First-principles data

CoSi2 in Fm-3m, cubic, (111) cleavage through a layer of substitutional B on Si sites, CaF2-type structure, B areal density 2.05 nm⁻² or 1 per 4 in-plane primitive cells, neutral supercell, cut between layers spaced 1.53 Å, Si outermost on both faces by DFT (r2SCAN) -> rigid decohesion energy at an opening of 0.25 Å 0.407 J/m2, rigid decohesion energy at an opening of 0.45 Å 1.003 J/m2, rigid decohesion energy at an opening of 0.65 Å 1.599 J/m2, rigid decohesion energy at an opening of 0.9 Å 2.216 J/m2, rigid decohesion energy at an opening of 1.4 Å 2.988 J/m2, rigid decohesion energy at an opening of 2.2 Å 3.447 J/m2
MoP in P-6m2, hexagonal, cleavage along the (11-20) plane, WC-type, cleaved between atomic planes spaced 1.62 Å apart, both surfaces Mo/P-terminated by DFT (r2SCAN) (remark: r2SCAN probably overstates the clean faces' magnetism) -> rigid decohesion energy at an opening of 0.15 Å 0.167 J/m2, rigid decohesion energy at an opening of 0.3 Å 0.578 J/m2, rigid decohesion energy at an opening of 0.45 Å 1.123 J/m2, rigid decohesion energy at an opening of 0.6 Å 1.724 J/m2, rigid decohesion energy at an opening of 0.8 Å 2.529 J/m2, rigid decohesion energy at an opening of 1.05 Å 3.443 J/m2
Cu in Fm-3m, cubic, (111) cleavage through a layer of substitutional Ag on Cu sites, 9.04 Ag atoms/nm² (1 per 2 primitive surface cells), charge-neutral supercell, cleaved between atomic layers 2.06 Å apart by DFT (r2SCAN) -> unrelaxed W_sep at large separation 2.564 J/m2
BP in F-43m, cubic, cleavage along the (111) plane, complementary B- and P-terminated surfaces, initial interplanar distance 1.96 Å at the cleavage plane by DFT (r2SCAN) -> rigid decohesion energy at an opening of 0.15 Å 0.204 J/m2, rigid decohesion energy at an opening of 0.3 Å 0.661 J/m2, rigid decohesion energy at an opening of 0.45 Å 1.224 J/m2, rigid decohesion energy at an opening of 0.53 Å 1.539 J/m2, rigid decohesion energy at an opening of 0.6 Å 1.814 J/m2, rigid decohesion energy at an opening of 0.8 Å 2.576 J/m2